Simulation summary

Compound & Functional & Remark & ΔE_f (vs. CH4(g), H2O(g), H2(g)) [eV] \\
\hline
Mo(321) with adsorbed CH3O & RPBE//rev-vdW-DF2 & the same calculation in rev-vdW-DF2 missed its lab check & -0.17 \\